Simulation summary

Q: What does r2SCAN+rVV10 give for Rb<sub>2</sub>AgNbS<sub>4</sub> (rubidium silver niobium sulfide) (No. 70) (300 K)?
A: The upper cut-off frequency enclosing 50% of the integrated spectral thermal conductivity κ(ω) for 100 nm grains is 35 cm-1 and the upper cut-off frequency enclosing 90% of the integrated spectral thermal conductivity κ(ω) for 100 nm grains is 114 cm-1.

Task: estimate the r2SCAN+rVV10 result for Sr<sub>3</sub>AlP<sub>3</sub> (strontium aluminum phosphide) (No. 64) (300 K).
Answer: upper cut-off frequency enclosing 50% of the integrated spectral thermal conductivity κ(ω) for 100 nm grains 47 cm-1 and upper cut-off frequency enclosing 90% of the integrated spectral thermal conductivity κ(ω) for 100 nm grains 120 cm-1

Q: What does DFT (r2SCAN) give for alpha-Mg2V2O7 (P21/c) (at 300 K)?
A: The upper cut-off frequency enclosing 50% of the integrated spectral thermal conductivity κ(ω) for 100 nm grains is 87 cm-1 and the upper cut-off frequency enclosing 90% of the integrated spectral thermal conductivity κ(ω) for 100 nm grains is 203 cm-1.

Q: What does r2SCAN+rVV10 give for Ba6PdS5 (C2/m) (at 600 K)?
A: The upper cut-off frequency enclosing 50% of the integrated spectral thermal conductivity κ(ω) for 100 nm grains is 44 cm-1 and the upper cut-off frequency enclosing 90% of the integrated spectral thermal conductivity κ(ω) for 100 nm grains is 95 cm-1.

Task: estimate the r2SCAN+U result for Sc<sub>2</sub>AlMoO<sub>6</sub> (scandium aluminum molybdenum oxide) (No. 146) (300 K).
Answer: upper cut-off frequency enclosing 50% of the integrated spectral thermal conductivity κ(ω) for 100 nm grains 113 cm-1 and upper cut-off frequency enclosing 90% of the integrated spectral thermal conductivity κ(ω) for 100 nm grains 250 cm-1

Task: estimate the r2SCAN+U result for NiGaO<sub>3</sub> (nickel gallium oxide) (No. 2) (600 K).
Answer: upper cut-off frequency enclosing 50% of the integrated spectral thermal conductivity κ(ω) for 100 nm grains 111 cm-1 and upper cut-off frequency enclosing 90% of the integrated spectral thermal conductivity κ(ω) for 100 nm grains 278 cm-1

Q: What does r2SCAN+rVV10 give for CdGaSbTe (R3m) (at 600 K)?
A: The upper cut-off frequency enclosing 50% of the integrated spectral thermal conductivity κ(ω) for 100 nm grains is 48 cm-1 and the upper cut-off frequency enclosing 90% of the integrated spectral thermal conductivity κ(ω) for 100 nm grains is 97 cm-1.

Task: estimate the r2SCAN+U result for LaMn<sub>3</sub>Ga<sub>4</sub>O<sub>12</sub> (lanthanum manganese gallium oxide) (No. 204) (600 K).
Answer: upper cut-off frequency enclosing 50% of the integrated spectral thermal conductivity κ(ω) for 100 nm grains 82 cm-1 and upper cut-off frequency enclosing 90% of the integrated spectral thermal conductivity κ(ω) for 100 nm grains 254 cm-1

Q: What does r2SCAN+U give for BaMn<sub>3</sub>(P<sub>2</sub>O<sub>7</sub>)<sub>2</sub> (No. 14) (300 K)?
A: The upper cut-off frequency enclosing 50% of the integrated spectral thermal conductivity κ(ω) for 100 nm grains is 56 cm-1 and the upper cut-off frequency enclosing 90% of the integrated spectral thermal conductivity κ(ω) for 100 nm grains is 186 cm-1.

Q: What does DFT (r2SCAN) give for BaSi<sub>6</sub>N<sub>8</sub> (No. 44) (600 K)?
A: The upper cut-off frequency enclosing 50% of the integrated spectral thermal conductivity κ(ω) for 100 nm grains is 251 cm-1 and the upper cut-off frequency enclosing 90% of the integrated spectral thermal conductivity κ(ω) for 100 nm grains is 484 cm-1.

Q: What does DFT (r2SCAN) give for Li2GeO3 (Cmc21) (at 300 K)?
A: The upper cut-off frequency enclosing 50% of the integrated spectral thermal conductivity κ(ω) for 100 nm grains is 102 cm-1 and the upper cut-off frequency enclosing 90% of the integrated spectral thermal conductivity κ(ω) for 100 nm grains is 292 cm-1.

Task: estimate the DFT (r2SCAN) result for BaZn(SeO<sub>4</sub>)<sub>2</sub> (No. 148) (300 K).
Answer: upper cut-off frequency enclosing 50% of the integrated spectral thermal conductivity κ(ω) for 100 nm grains 62 cm-1 and upper cut-off frequency enclosing 90% of the integrated spectral thermal conductivity κ(ω) for 100 nm grains 168 cm-1

Q: What does r2SCAN+rVV10 give for CaAl<sub>2</sub>Se<sub>4</sub> (calcium aluminum selenide) (No. 66) (300 K)?
A: The upper cut-off frequency enclosing 50% of the integrated spectral thermal conductivity κ(ω) for 100 nm grains is 66 cm-1 and the upper cut-off frequency enclosing 90% of the integrated spectral thermal conductivity κ(ω) for 100 nm grains is 336 cm-1.

Q: What does DFT (r2SCAN) give for LiUO<sub>2</sub>(BO<sub>3</sub>) (No. 14) (300 K)?
A: The upper cut-off frequency enclosing 50% of the integrated spectral thermal conductivity κ(ω) for 100 nm grains is 53 cm-1 and the upper cut-off frequency enclosing 90% of the integrated spectral thermal conductivity κ(ω) for 100 nm grains is 191 cm-1.

Q: What does r2SCAN+U give for hexagonal Rb<sub>2</sub>MnF<sub>6</sub> (300 K)?
A: The upper cut-off frequency enclosing 50% of the integrated spectral thermal conductivity κ(ω) for 100 nm grains is 44 cm-1 and the upper cut-off frequency enclosing 90% of the integrated spectral thermal conductivity κ(ω) for 100 nm grains is 96 cm-1.

Task: estimate the r2SCAN+rVV10 result for Mg2MnTe3 (Cc) (at 300 K).
Answer: upper cut-off frequency enclosing 50% of the integrated spectral thermal conductivity κ(ω) for 100 nm grains 42 cm-1 and upper cut-off frequency enclosing 90% of the integrated spectral thermal conductivity κ(ω) for 100 nm grains 81 cm-1

Q: What does r2SCAN+U give for mullite-type NdMn<sub>2</sub>O<sub>5</sub> (600 K)?
A: The upper cut-off frequency enclosing 50% of the integrated spectral thermal conductivity κ(ω) for 100 nm grains is 80 cm-1 and the upper cut-off frequency enclosing 90% of the integrated spectral thermal conductivity κ(ω) for 100 nm grains is 265 cm-1.

Task: estimate the DFT (r2SCAN) result for SrGe<sub>2</sub>B<sub>2</sub>O<sub>8</sub> (No. 62) (300 K).
Answer: upper cut-off frequency enclosing 50% of the integrated spectral thermal conductivity κ(ω) for 100 nm grains 68 cm-1 and upper cut-off frequency enclosing 90% of the integrated spectral thermal conductivity κ(ω) for 100 nm grains 245 cm-1

Q: What does r2SCAN+U give for Cu<sub>2</sub>NiF<sub>5</sub> (copper nickel fluoride) (No. 63) (300 K)?
A: The upper cut-off frequency enclosing 50% of the integrated spectral thermal conductivity κ(ω) for 100 nm grains is 60 cm-1 and the upper cut-off frequency enclosing 90% of the integrated spectral thermal conductivity κ(ω) for 100 nm grains is 173 cm-1.

Task: estimate the DFT (r2SCAN) result for Sc6IrO12 (R-3) (at 300 K).
Answer: upper cut-off frequency enclosing 50% of the integrated spectral thermal conductivity κ(ω) for 100 nm grains 86 cm-1 and upper cut-off frequency enclosing 90% of the integrated spectral thermal conductivity κ(ω) for 100 nm grains 283 cm-1

Q: What does DFT (r2SCAN) give for Ca2Sc2Si2O (I4/mmm) (at 300 K)?
A: The upper cut-off frequency enclosing 50% of the integrated spectral thermal conductivity κ(ω) for 100 nm grains is 104 cm-1 and the upper cut-off frequency enclosing 90% of the integrated spectral thermal conductivity κ(ω) for 100 nm grains is 250 cm-1.

Q: What does DFT (r2SCAN) give for Sr<sub>2</sub>TmSbO<sub>6</sub> (No. 14) (600 K)?
A: The upper cut-off frequency enclosing 50% of the integrated spectral thermal conductivity κ(ω) for 100 nm grains is 63 cm-1 and the upper cut-off frequency enclosing 90% of the integrated spectral thermal conductivity κ(ω) for 100 nm grains is 236 cm-1.

Task: estimate the DFT (r2SCAN) result for Sr<sub>2</sub>ErRuO<sub>6</sub> (strontium erbium ruthenium oxide) (No. 14) (300 K).
Answer: upper cut-off frequency enclosing 50% of the integrated spectral thermal conductivity κ(ω) for 100 nm grains 70 cm-1 and upper cut-off frequency enclosing 90% of the integrated spectral thermal conductivity κ(ω) for 100 nm grains 199 cm-1

Q: What does r2SCAN+U give for Sr<sub>3</sub>CoRhO<sub>6</sub> (strontium cobalt rhodium oxide) (No. 15) (300 K)?
A: The upper cut-off frequency enclosing 50% of the integrated spectral thermal conductivity κ(ω) for 100 nm grains is 70 cm-1 and the upper cut-off frequency enclosing 90% of the integrated spectral thermal conductivity κ(ω) for 100 nm grains is 211 cm-1.